Formula & Case & Method & Remark & Result \\
\hline
amorphous In-Ga oxide (In:Ga = 1:2) & Ga atom (with a share of the trapped electrons; neighbours O at 1.87, 1.88 and 1.90 Å; nearest metal In at 2.51 Å; 2.92 Å from the defect) at an O vacancy holding one H (charge -1; as H on metal; the missing O was bonded to 3 Ga; nearest metals Ga at 1.6 Å, Ga at 2.1 Å, Ga at 2.9 Å, In at 3.1 Å and In at 3.4 Å) & DFT-r2SCAN & such values missed their lab check; a learned potential made the glass; metals trap two of the electrons, and in HSE06 such forms are almost never as stable as charge +1; includes a lasting rearrangement of the glass; the sign means little, as η is near 1 & ⁷¹Ga C_Q 14.6 MHz; ηQ 0.98 \\
amorphous phase of In-Ga-Zn-O with 1:4:1 cation stoichiometry & Ga atom (bonded to 4 O; 2.77 Å from the defect) at an O vacancy holding two H (charge +2; as one H on metal and a hydroxyl; the missing O was bonded to 1 In, 1 Ga and 1 Zn; nearest metals Ga at 2.1 Å, Zn at 2.2 Å, In at 2.7 Å, Ga at 2.8 Å and Zn at 3.1 Å) & DFT-r2SCAN & such values missed their lab check; a learned potential made the glass & ⁷¹Ga C_Q 13.6 MHz; ηQ 0.63 \\
amorphous GaZnO_x (Ga/Zn = 5/1) & Ga atom (bonded to 4 O; 3.96 Å from the defect) at an O vacancy with one H 2.2 Å away (charge -1; as H on metal; the missing O was bonded to 2 Ga and 1 Zn; the metals nearest to the vacant site are Ga at 1.4 Å, Ga at 1.6 Å, Zn at 2.4 Å, Ga at 2.7 Å and Zn at 3.1 Å) & DFT-r2SCAN & such values missed their lab check; a learned potential made the glass; metals trap two of the electrons & ⁷¹Ga C_Q -24.5 MHz; ηQ 0.33 \\
amorphous phase of In-Ga-Zn-O with 3:2:1 cation stoichiometry & Ga atom (bonded to 5 O; 2.29 Å from the defect) at an O vacancy (charge +2; the missing O was bonded to 1 In, 2 Ga and 1 Zn; nearest metals In at 2.3 Å, Ga at 2.3 Å, Ga at 2.4 Å, Zn at 2.9 Å and Ga at 3.0 Å) & LAK on r2SCAN geometries & such values missed their lab check; a learned potential made the glass; the sign means little, as η is near 1 & ⁷¹Ga C_Q -22.6 MHz \\